| compound | space group | system | method | result |
|---|---|---|---|---|
| Ba2LuO4 | #139 | - | DFT (r2SCAN) | energy of formation -2.98 eV/atom |
| Sr2Sn | #62 | (100)-oriented surface, Sr-terminated, with Sr and 2 Sn beneath, from the bulk band edges | DFT (r2SCAN) | ionization energy 2.29 eV |
| Y2CdGe2 | #127 | (001)-oriented surface, CdGe2-terminated, with 2 Y beneath | DFT (r2SCAN) | work function 4.67 eV |
| Ba2BiSb2 | #71 | (011)-oriented surface, Sb-terminated, with Ba beneath | r2SCAN+rVV10 | work function 3.27 eV |